| Compound | Symmetry | Case | Method | Remark | Result |
|---|---|---|---|---|---|
| In₃P₂As(010) surface | Cc | 12.6 Å thick layer | r2SCAN meta-GGA | - | surface energy per unit area 0.64 J/m2 |
| In3Ga2AlP6 | Pm | neutral Ga vacancy (site 2 of 2), 24-atom cell | PBEsol+D3(BJ) | doubtful: the moment doesn't fit the electron count, so bands are partly filled on this k-mesh | M_tot per cell 0.810 μ_B; maximum local spin moment 0.105 μ_B |
| RuSc₆Ge₂(101̄0) surface | P6̄2m | 12.5 Å thick layer | HSE06 hybrid DFT | doubtful: it includes the strain energy of another functional's geometry | surface energy per unit area 1.26 J/m2 |
| NiIrTiSc | F4̄3m | Zn on the Ni site, site fraction 1/8 | r2SCAN meta-GGA | - | a-axis length 6.252 Å; mean distance between the dopant and its 8 nearest neighbours 2.750 Å; per-atom volume change ΔV/V_0 0.833 % |
| Ga₃PdRh₂Sc₃ | P31m | neutral Pd antisite on the Sc site, 27-atom cell, chemical potentials of the pure elements | HSE06 hybrid DFT | doubtful: it includes the strain energy of another functional's geometry | E_f 0.98 eV |
| RuNbP(001) surface | Pnma | 10.7 Å thick layer | HSE06 hybrid DFT | - | work function 3.90 eV |
| ordered KAl₀.₅Ga₀.₅Se₂ | C2 | - | SCAN+rVV10 | - | hole conductivity effective mass (directional harmonic mean) 1.068 m_e |
| NpSbSe | P4/nmm | - | DFT-LDA | - | average DOS within approximately ±0.4 eV of the Fermi level 2.151 states/eV per atom; spin polarization around the Fermi energy 88.05 %; maximum local spin moment 3.705 μ_B |
| NiK₃O₂ | P4₂/mnm | - | HSE06 hybrid DFT | - | calculated widest DOS gap near the Fermi level E_F 2.681 eV; calculated E_LUMO − E_HOMO 2.681 eV; maximum local spin moment 0.935 μ_B |
| Bi₈Pt₄PdNi₃ | P3̄m1 | - | r2SCAN meta-GGA | - | mass per unit volume 13.12 g/cm³; average nearest-neighbour interatomic distance 2.748 Å; a-axis length 8.588 Å; unit cell dimension c 5.419 Å; average bond length from Ni to its 8 closest atoms 2.767 Å; average bond length from Pd to its 8 closest atoms 2.815 Å |
| Sc₄O | Pm3̄m | Hf on the Sc site (12-fold site), site fraction 1/32 | PET-MAD-S 1.6 (machine-learned potential) | - | substitutional energy 0.04 eV |
| Mg2MnI6 | - | neutral Mg vacancy in a sheet, 36-atom cell | vdW-DF-C09 | - | M_tot per cell 18 μ_B; maximum local spin moment 4.401 μ_B |
| CaSe2O5 | C2/c | neutral Cu interstitial, 32-atom cell | mBEEF | - | M_tot per cell 1 μ_B |
| In₃Sc₄N₇ | Immm | neutral Sc monovacancy (site 1 of 2), supercell size: 28 atoms | HSE06 hybrid DFT | - | calculated widest DOS gap near the Fermi level E_F 2.844 eV; calculated E_LUMO − E_HOMO 0.000 eV |
| ScGeSbTe₄ | Cm | neutral Sc monovacancy (site 2 of 2), 42-atom cell, chemical potentials of the pure elements | PET-OMat-S (machine-learned potential) | - | E_f 3.73 eV |
| Al₄Ni₃Ru₂Ti(110) surface | P4mm | 8.4 Å thick layer | HSE12s | doubtful | average DOS within approximately ±0.2 eV of the Fermi level 0.311 states/eV per atom |
| SnRu₅Ti₄(110) surface | P4/mmm | 6.5 Å thick layer | PET-OMat-S (machine-learned potential) | - | surface energy per unit area 2.11 J/m2 |
| K2SrCd2O4 | C2/m | Ba substituting for K, 1 in 6 | r2SCAN meta-GGA | - | a-axis length 12.59 Å; b lattice parameter 3.713 Å; unit cell dimension c 9.040 Å; mean distance between the dopant and its 5 nearest neighbours 2.682 Å; per-atom volume change ΔV/V_0 0.377 % |
| tetragonal WBaO₄ | - | Sc on the Ba site, site fraction 1/8 | HSE06 hybrid DFT | - | calculated widest DOS gap near the Fermi level E_F 4.280 eV; calculated E_LUMO − E_HOMO 0.995 eV; M_tot per cell 1 μ_B; maximum local spin moment 0.567 μ_B |
| Mg3RhCu2 | P-3m1 | neutral Mg-on-Cu antisite, 36-atom cell | SOGGA | - | average DOS within approximately ±0.4 eV of the Fermi level 0.411 states/eV per atom |
| Cu₃CoMo₄Nb₄Ti₄ | P4̄3m | - | DFT (PBEsol) | - | average volume per atom 15.0 Å³/atom |
| SnHf₃O₈ | P4̄3m | - | HSE06 hybrid DFT | - | calculated E_g 5.88 eV |
| Mo₃ZrHf₂N₆(101̄0) surface | P6̄2m | 8.8 Å thick layer | r2SCAN meta-GGA | - | average DOS within approximately ±0.2 eV of the Fermi level 0.451 states/eV per atom |
| InBiO2 | P63/mmc | - | r2SCAN meta-GGA | - | average volume per atom 16.8 Å³/atom |